Computed values

(113)-oriented TiPd5Ge surface (P4/mmm) by r2SCAN -> work function Φ 4.9 eV
(10-11)-oriented Ta4Ni3 surface (P6/mmm), no spin by r2SCAN -> work function Φ 3.7 eV
(210)-oriented YPdSn surface (Pnma) by r2SCAN -> work function Φ 3.6 eV
(111)-oriented MgTi3 surface (Pm-3m) by r2SCAN -> work function Φ 4.0 eV
(010)-oriented FePtSb4 surface (P2_1/c) by r2SCAN -> work function Φ 4.8 eV
(111)-oriented L12 Pt3Ga surface by r2SCAN -> work function Φ 5.1 eV
La5Ge2C2 (Pnma), (101) surface by r2SCAN+rVV10 -> work function Φ 2.9 eV
(311)-oriented Zr2CuSi2 surface (C2/m) by r2SCAN+rVV10 -> work function Φ 4.0 eV
(310)-oriented Nb4CuSi surface (P4/mcc) by r2SCAN -> work function Φ 3.8 eV
(101)-oriented Cu3AsSe2S2 surface (C2) by r2SCAN -> work function Φ 5.4 eV
(10-13)-oriented theta-Ni2Si surface (P6_3/mmc), no spin by r2SCAN -> work function Φ 4.8 eV; vs expt.: Ni2Si (Pnma): work function = 4.94 eV
(150)-oriented Ca2Pt4Al3 surface (Cmce) by r2SCAN -> work function Φ 3.7 eV
(21-30)-oriented ScNi5 surface (P6/mmm) by r2SCAN -> work function Φ 4.1 eV
(14-50)-oriented Ta6Nb surface (R-3) by r2SCAN+rVV10 -> work function Φ 4.9 eV
(110)-oriented ZrAu2Cd surface (Fm-3m) by r2SCAN -> work function Φ 4.2 eV
Hf3SnN (Cmcm), (130) surface by r2SCAN -> work function Φ 4.0 eV
(10-13)-oriented LaMgAl4 surface (P6/mmm) by r2SCAN -> work function Φ 3.8 eV
(31-3)-oriented PtIn surface (C2/m) by r2SCAN -> work function Φ 4.6 eV
(023)-oriented HfTa2N4 surface (Cmcm) by r2SCAN -> work function Φ 3.9 eV
(0001)-oriented Rh2GaGe2 surface (P-3m1) by r2SCAN -> work function Φ 4.7 eV
(20-1)-oriented Pd5Se2 surface (C2/c) by r2SCAN -> work function Φ 5.1 eV
(001)-oriented TiVCu surface (P4/nmm) by r2SCAN -> work function Φ 4.6 eV
(001)-oriented Tb2NiAl4Si2 surface (I4/mmm), no spin by r2SCAN -> work function Φ 2.6 eV
(102)-oriented Hf3C2 surface (Fddd) by r2SCAN -> work function Φ 3.3 eV